{"formula": "RuO2(110) contact to ML phosphorene", "xc": "r2SCAN+rVV10 with HSE06 band edges", "remark": "the sheet didn't stay whole; this method failed a lab check: a barrier's change between two contacts, against spectra", "Schottky barrier height for electrons [eV]": 0.341, "Schottky barrier height for holes [eV]": 1.18}
{"formula": "Li(111) deposited on Cu(111), lattice match 3", "xc": "r2SCAN+rVV10", "interfacial work of separation [J/m^2]": 2.01, "smallest cross-interface atomic separation [Å]": 2.45, "work function of Li minus that of Cu [eV]": -2.05}
{"formula": "PdSi(101) deposited on KErS2(10-14), lattice match 2", "xc": "r2SCAN+rVV10", "smallest cross-interface atomic separation [Å]": 2.49, "interface dipole [eV]": 1.40}
{"formula": "Nb3Ge(100) deposited on Ag(100), lattice match 4", "xc": "r2SCAN+rVV10", "interfacial work of separation [J/m^2]": 2.65, "smallest cross-interface atomic separation [Å]": 2.64, "work function of Nb3Ge minus that of Ag [eV]": -0.574}
{"formula": "Ag(111) on top of β-gallia-structured Ga2O3(100)", "xc": "r2SCAN+rVV10", "remark": "this method failed a lab check: a work of adhesion's change between two substrates", "interfacial work of separation [J/m^2]": 0.690, "effective work of adhesion min(W_sep, 2γ_metal) [J/m^2]": 0.690, "θ_c [degrees]": 116}
{"formula": "CdSnP2 chalcopyrite", "xc": "r2SCAN+rVV10", "density ρ [g/cm^3]": 4.82, "energy relative to competing phases [meV per atom]": -31, "cohesive energy (E_coh) [eV per atom]": 3.14, "expt.": "density = 4.85 g/cm³ (chalcopyrite, 298 K, X-ray)"}
{"formula": "Fd-3m LuRh2(110) on Cmcm NiB(010)", "xc": "r2SCAN+rVV10", "interfacial work of separation [J/m^2]": 3.49, "smallest cross-interface atomic separation [Å]": 2.05, "work function of LuRh2 minus that of NiB [eV]": -0.807}
{"formula": "PbO/MoSi2N4 vdW heterojunction", "xc": "r2SCAN+rVV10 with HSE06 band edges", "conduction-band edge of PbO above that of MoSi2N4 [eV]": 1.86}